Calculated properties

Within rev-vdW-DF2, S substituting for one Mo atom at a depth of 3.1 Å in Si-terminated tetragonal MoSi2(112) (S does not stay on-site when relaxed) (remark: this method missed its lab check on pure metals) is found to have a S_Mo defect formation energy with chemical potentials from gas-phase H2S minus H2 for S and the elemental solid for Mo of 3.65 eV and an impurity segregation energy, E(this site) − E(same site type 5.0 Å deep) of -0.80 eV.